HSE06 predicts that a N substitutional on O next to a missing O atom in monoclinic zirconium(IV) oxide (charge 0, spin 1/2, on the O site with 4 Zr at a mean 2.21 Å and the O site with 3 Zr at a mean 2.09 Å, about C1 symmetry, nucleus: O with 3 Zr at 2.06 to 2.15 Å, 3.61 Å from the atom with the most spin) has a principal component of A(¹⁷O) with the smallest absolute value of -6.02 MHz, a ¹⁷O A-tensor eigenvalue of intermediate magnitude of -6.15 MHz, a ¹⁷O HFC principal value A$_{ii}$ (greatest in magnitude) of -14.2 MHz and a core-polarisation term of the isotropic ¹⁷O HFCC of 1.93 MHz. HSE06 on r2SCAN geometries gives a Ga atom (with a share of the trapped electrons; neighbours O at 1.84, 1.85 and 1.94 Å; nearest metal In at 2.81 Å; 2.66 Å from the defect) at interstitial H (charge -1; as a hydroxyl; nearest metals In at 2.6 Å, Ga at 2.7 Å, In at 2.7 Å, In at 2.7 Å and In at 2.8 Å) in a-InGaZnO (In:Ga:Zn = 10:1:1) (remark: such values missed their lab check; a learned potential made the glass; it may ionize in a larger cell; metals trap two of the electrons, and in HSE06 such forms are almost never as stable as charge +1) a gallium-71 quadrupolar coupling C_Q of -18.4 MHz and an asymmetry parameter η of the electric field gradient tensor of 0.69. r2SCAN gives Si on N's site in β-Si3N4 (space group P63/m) (on the N site with 3 Si neighbours at a mean 1.74 Å, net spin 1 μB at charge 0 and 0 μB at charge -1, in a metastable form at charge 0) (remark: one charge is never the lowest (negative U); such energies were too low in their lab check) a vertical optical emission energy, conduction band to defect, charge 0 before capture of 1.98 eV, a vertical photoionization energy for electron emission from charge state -1 of 4.06 eV, a vertical emission energy for radiative capture of a hole by the defect in charge state -1 of 0.93 eV and an E$_{abs}$ for hole photoemission to the valence band from q = 0 (vertical) of 3.01 eV. ωB97M-V without VV10//ωB97X-D3(BJ) predicts that gaseous CO(OH)2 (name: carbonic acid) has an electric dipole moment of 0.29 D and a static electronic polarizability (α$_{xx}$ + α$_{yy}$ + α$_{zz}$)/3 of 3.90 Å³. r2SCAN on r2SCAN+rVV10 geometries predicts that the reaction B-O + HF → B-F + H-O of one molecule with one B-O bond in borosilicate glass with a 4:15 molar ratio of boron to silicon (model composition Si$_{30}$B$_8$O$_{72}$) (at one 1.38 Å bond picked for a low product, with the attacked B bonded to 3 O, and the leaving O to 2 B at an angle of 130° to the bond) (remark: not checked against measurements; the glass is a bond-switching model) has an energy of the molecular precursor state relative to the gas-phase molecule plus the empty glass of -0.31 eV. CCSD(T)//ωB97X-D3(BJ) gives the gas-phase dissociative ionization e⁻ + Si(NMe2)(OMe) → Si(NMe2) + OCH3⁺ (rearranged) + 2 e⁻ (remark: not checked against measurements) a thermochemical reaction threshold ΔE(0 K) of 11.75 eV. ωB97M-V//ωB97X-D3(BJ) predicts that gaseous Si(CF3)2 (name: bis(trifluoromethyl)silicon) (remark: not checked against measurements) has an ionisation energy (vertical) of 10.46 eV, an adiabatic ionisation potential (AIP) for forming the rearranged cation of 7.88 eV, a vertical EA of 1.93 eV and an anion vertical detachment energy of 2.45 eV. LAK on r2SCAN geometries gives an O atom (bonded to 1 In, 1 Ga and 2 Zn; 3.04 Å from the defect) at an O vacancy (charge +2; the missing O was bonded to 2 In, 1 Ga and 1 Zn; nearest metals In at 2.4 Å, In at 2.5 Å, Zn at 2.5 Å, Ga at 2.9 Å and Ga at 3.4 Å) in amorphous InGaZnO4 (cooled at 3 K/ps) (remark: such values missed their lab check; a learned potential made the glass) a ¹⁷O C_Q of 3.78 MHz. r2SCAN+rVV10 gives a slab model of the orthorhombic Pca21 HfO$_2$ (001) surface (free-standing, 8 cation layers) (polar axis c, with 2 H2O taken up on each face and 1 × (H⁺ taken off on the positive face and H⁺ added on the negative face) per 26 Å² cell) (remark: not checked against measurements) a mean d(M–O_3c) at the P⁻ surface of 2.09 angstrom, a mean net atomic charge from Bader analysis for oxygen bonded to 3 cations on the face at the negative end of the polarisation of -1.31 e, a mean d(M–O_4c) at the P⁻ surface of 2.18 angstrom, a mean net atomic charge from Bader analysis for oxygen bonded to 4 cations on the face at the negative end of the polarisation of -1.34 e, an average length of the bond from OH to its 1 coordinating metal ion at the negative polar termination of 2.14 angstrom and an average Bader charge of OH coordinated to 1 cation on the negatively polarized surface of -0.69 e. r2SCAN predicts that an In atom (bonded to 6 O at 2.06 to 2.36 Å) in a-InGaZnO (In:Ga:Zn = 4:1:1) (defect-free, quenched sample 3) (remark: such values missed their lab check, which had only other elements; a learned potential made the glass) has a nuclear quadrupole interaction constant C_Q(¹¹⁵In) of -169 MHz and an asymmetry parameter η of the electric field gradient tensor of 0.37. HSE06 predicts that As in an interstitial position in zinc blende boron monophosphide (space group F$\bar{4}$3m) (charge -1) (remark: from a small supercell, whose images affect the defect strongly) has a 2nd shortest As-P interatomic distance around As of 2.49 angstrom, a k$_{stretch}$(As–P) for the 2nd closest P atom to As of 5.1 eV/Å², a 3rd shortest As–P interatomic distance of 2.54 angstrom and an As–P stretching force constant for the 3rd nearest P atom of 4.9 eV/Å². scalar-relativistic r2SCAN predicts that an isolated neutral Cd–Cd atom pair (lowest electronic state found, spin-unrestricted) has a ⟨S²⟩ at 1.4 Å of 2.01, a ⟨S²⟩ at 1.5 Å of 2.01, a ⟨S²⟩ at 1.6 Å of 0.00, a ⟨S²⟩ at 1.8 Å of 0.00, a ⟨S²⟩ at 2 Å of 0.00 and a ⟨S²⟩ at 2.2 Å of 0.00. r2SCAN+rVV10 with HSE06 band edges predicts that N in an interstitial position in diarsenic triselenide (space group C2/m) (remark: a lower state may be missing; this method missed its lab check) has a (0/-) level relative to the valence band maximum of 0.12 eV and a (0/-) level's depth below the conduction band minimum of 0.94 eV. HSE06 on r2SCAN+rVV10 geometries gives anatase-type TiO$_2$ containing 1 oxygen vacancy and 2 Ti-site Y for every 12 formula units (lowest arrangement found, stress-free, space group P1) (remark: not checked against measurements) a computed bandgap of 4.27 eV. RPBE//rev-vdW-DF2 gives the reaction CH2C* → CHC* + H* on Si-terminated PtSi(011) (axes b < a < c) (remark: not checked against measurements; the surface itself rearranges) an energy of reaction with all species adsorbed separately of -0.20 eV. PBE0-D3(BJ)//ωB97X-D3(BJ) gives the gas-phase dissociation SiCl3(Me-amd) → SiCl2(Me-amd) + Cl (Me-amd: N,N'-dimethylacetamidinato) (remark: not checked against measurements) a BDE(0 K) of 4.51 eV.